Within r²SCAN, an In atom (bonded to 6 O; 3.65 Å from the defect) at an O vacancy (charge 0; the missing O was bonded to 2 In and 1 Ga; nearest metals Ga at 1.7 Å, In at 1.9 Å, In at 2.7 Å, In at 3.5 Å and In at 3.6 Å) in glassy InGaZnO$_4$ (remark: not checked against measurements; a learned potential made the glass; with the core hole its sign may differ) is found to have an initial-state In 1s binding-energy shift (relative to its element's mean in the defect-free film) of 0.15 eV and an initial-state In 1s binding-energy shift (relative to the same atom without the defect) of -0.08 eV.